DFT results

Q: What does PBE+D3(BJ) give for a two-dimensional (2D) nanosheet of trigonal niobium tin sulfide (NbSn3S8) (No. 164) (1-layer slab)?
A: The enthalpy of formation is -0.53 eV/atom.

Task: estimate the LDA result for monoclinic digallium tritelluride (Ga2Te3) (No. 9) (remark: doubtful: it includes the strain energy of another functional's geometry).
Answer: enthalpy of formation -0.23 eV/atom
Experimentally, Ga2Te3 (α, F-43m) has a formation enthalpy of -239 kJ/mol.

Task: estimate the PBE result for B2 nickel monoaluminide (No. 221).
Answer: enthalpy of formation -0.67 eV/atom
Experimentally, it has a formation enthalpy of -117.6 kJ/mol (298 K).

Q: What does r2SCAN give for trigonal TiMo3C2N2 (No. 156) (remark: doubtful: it includes the strain energy of another functional's geometry)?
A: The enthalpy of formation is -0.51 eV/atom.

Task: estimate the PET-OMAD-S+D3(BJ) (machine-learned potential) result for a sheet of InGa3Se4 (P21/m) (1 layer).
Answer: enthalpy of formation -0.39 eV/atom

Q: What does rev-vdW-DF2 give for a two-dimensional (2D) nanosheet of monoclinic Bi2SbGaTe6 (No. 8) (1-layer slab)?
A: The enthalpy of formation is -0.09 eV/atom.

Q: What does PET-OMat-S (machine-learned potential) give for orthorhombic Nb-W-Mo compound NbW2Mo2 (No. 42)?
A: The enthalpy of formation is -0.04 eV/atom.

Task: estimate the PBEsol result for trigonal zirconium titanium vanadium nitride (ZrTiVN3) (No. 156).
Answer: enthalpy of formation -1.61 eV/atom

Q: What does PBEsol give for orthorhombic Co-Cu-Al compound Co2Cu2Al (No. 44)?
A: The enthalpy of formation is -0.09 eV/atom.

Q: What does LDA give for orthorhombic rhodium cadmium lead germanide (Rh2CdPb2Ge) (No. 42)?
A: The enthalpy of formation is -0.11 eV/atom.

Q: What does PBE+D3(BJ) give for monoclinic In3Ga3As5P (No. 8) (remark: doubtful: it includes the strain energy of another functional's geometry)?
A: The enthalpy of formation is -0.21 eV/atom.

Task: estimate the PBEsol result for rhombohedral ordered Cd0.5Hg0.5Te0.375S0.125Se0.5 (No. 160).
Answer: enthalpy of formation -0.30 eV/atom

Q: What does PET-OMat-S (machine-learned potential) give for Co5Pd2 (R-3m)?
A: The enthalpy of formation is 0.08 eV/atom.

Task: estimate the PBEsol result for monoclinic potassium aurate(III) (KAuO2) (No. 14) (remark: doubtful).
Answer: enthalpy of formation -0.79 eV/atom

Task: estimate the PBEsol result for tetragonal TiNbCN (No. 123).
Answer: enthalpy of formation -1.24 eV/atom

Q: What does PBE+D4 give for In2TeSe (R3m)?
A: The enthalpy of formation is -0.36 eV/atom.

Task: estimate the rev-vdW-DF2 result for GeSb2SeTe3 (Cm).
Answer: enthalpy of formation -0.14 eV/atom

Task: estimate the PBE result for monoclinic ordered AgInSe1.5S0.5 (No. 5).
Answer: enthalpy of formation -0.42 eV/atom

Q: What does PBE give for trigonal ordered Na0.5Li0.5Se (No. 156)?
A: The enthalpy of formation is -0.83 eV/atom.

Q: What does PET-OMat-S (machine-learned potential) give for trigonal HfZr2CN2 (No. 164)?
A: The enthalpy of formation is -1.57 eV/atom.

Q: What does PBEsol give for cubic titanium aluminum thallium nitride (Ti6AlTlN2) (No. 225) (remark: doubtful: it includes the strain energy of another functional's geometry)?
A: The enthalpy of formation is -0.95 eV/atom.

Task: estimate the MACE-MPA-0 (machine-learned potential) result for AgReO4 (I41/a).
Answer: enthalpy of formation -1.43 eV/atom
In experiments on AgReO4 (I41/a), the formation enthalpy is -176 kcal/mol (298 K).

Task: estimate the optB88-vdW result for In3Ga3P3SbAs2 (Cm) (remark: doubtful: it includes the strain energy of another functional's geometry).
Answer: enthalpy of formation -0.18 eV/atom

Q: What does r2SCAN give for tetragonal silver bismuth chromium oxide (AgBiCr2O8) (No. 82) (remark: doubtful: it includes the strain energy of another functional's geometry)?
A: The enthalpy of formation is -1.49 eV/atom.